According to DFT (PBEsol), the band of the Si-O stretch of OH bonded to Si (mixed with the motion of the slab's own bonds; 2 modes per cell) at the reacting site before the step O-HfBr3* + NH3 → O-HfBr2(NH2)* + HBr (earlier: HfBr4 binds at O-H and loses Br as HBr) on α-cristobalite SiO2(101) with a single-silanol density of 4.9 nm⁻² (1.6 nm² cell) (remark: not checked against measurements) has an infrared intensity (per cell, field normal to the surface) of 7.9 km/mol.